Calculated properties

Q: What does ωB97M-V//ωB97X-D3(BJ) give for the gas-phase oxygen transfer Rh(acac) + N2O → RhO(acac) + N2 (acac: acetylacetonate) (remark: this method missed its lab check on activation energies; a ground state's spin is unsure; a lower saddle may exist; a far lower saddle may exist)?
A: The activation enthalpy at 298 K (from separated reactants, triplet path) is 13.6 kJ/mol.

Task: estimate the PBEsol ΔSCF on r2SCAN geometries result for La_{Al}-C_{O} in sapphire (alumina) (charge 0, atom: Al with 4 O at 1.76 to 2.19 Å and 1 C at 1.91 Å, 1.9 Å from the defect) (remark: such values missed their lab check, which had only other elements).
Answer: core-level Al 2p binding-energy shift (relative to the perfect crystal) -0.78 eV

Q: What does HSE06-D3(BJ)//r2SCAN+rVV10 give for the reaction O-InEt2* + H2O → O-InEt(OH)* + C2H6 (co-reactant's ligand exchange; following O-H* + InEt3 → O-InEt2* + C2H6; the grafted In is bonded to one O and one OH of the surface) on hexagonal wurtzite ZnO(0001) surface hydroxylated with 5.6 bridge-bonded OH per nm² (1.08 nm² supercell) (remark: r2SCAN+rVV10 missed its lab check on barriers; a higher saddle may lie on the way; the barrier may be largely the molecule's release from another site; the polar slab has an unscreened field; the saddle covers only a later part of the step)?
A: The activation barrier (from the adsorbed state) is 1.66 eV and the transition-state energy (relative to the separated reactants) is 0.25 eV.

Q: What does HSE06 ΔSCF on r2SCAN+rVV10 geometries give for a B atom (bonded to 3 F, and to As of the surface) of intact adsorbed BF3 on bare GaAs(110) (coverage 0.74 per nm²) (remark: not checked against measurements)?
A: The core-level B 1s binding-energy shift (relative to B bonded to 3 F in gaseous BF3) is -4.80 eV.

Task: estimate the DFT-r2SCAN result for an O atom (bonded to 1 Ga and 2 Zn; 2.91 Å from the defect) at an O vacancy holding one H (charge +1; as H on metal; the missing O was bonded to 1 Ga and 2 Zn; nearest metals Ga at 1.8 Å, Zn at 1.9 Å, Zn at 2.4 Å, Zn at 3.3 Å and Zn at 3.6 Å) in amorphous Ga-Zn oxide (Ga:Zn = 1:5) (remark: such values missed their lab check; a learned potential made the glass).
Answer: quadrupole coupling C_Q of ¹⁷O 4.87 MHz and field-gradient asymmetry η 0.42

Task: estimate the ωB97M-V//ωB97X-D3(BJ) result for the gas-phase insertion TaCl5 + SiHCl → Ta(SiHCl2)Cl4 (remark: this method missed its lab check on transition metals' reaction enthalpies; an atom bridges the metal and another atom in the product).
Answer: reaction enthalpy at 298 K -162.6 kJ/mol, Gibbs energy of reaction at 100 °C and 1 bar -101.8 kJ/mol, Gibbs energy of reaction at 200 °C and 1 bar -85.1 kJ/mol, Gibbs energy of reaction at 300 °C and 1 bar -68.6 kJ/mol and Gibbs energy of reaction at 400 °C and 1 bar -52.1 kJ/mol

Task: estimate the DFT-r2SCAN result for Fe diffusion by exchange with a vacancy in TiC (titanium carbide) [Fm-3m, no. 225] (substituting for Ti, as a complex with a vacant Ti site) (remark: this method missed its lab check; an upper bound; a lower path may be missing).
Answer: activation energy of diffusion at a fixed vacancy concentration 5.52 eV

Task: estimate the DD-r2SCAN result for Sn on Si's site next to interstitial Li in alpha-quartz SiO2 [P3221] (in its lowest form at each charge) (remark: not checked against measurements).
Answer: relaxation volume (charge +1, Fermi level at the valence band top) 16.6 Å³, relaxation volume (charge +1, Fermi level at the conduction band bottom) 37.3 Å³, slope of the formation energy with tensile biaxial strain in the (001) plane (charge +1, Fermi level at the valence band top) -88 meV/%, slope of the formation energy with tensile strain under uniaxial stress along [100] (charge +1, Fermi level at the valence band top, minimum over orientations) -63 meV/% and slope of the formation energy with tensile strain under uniaxial stress along [100] (charge +1, Fermi level at the valence band top, maximum over orientations) 13 meV/%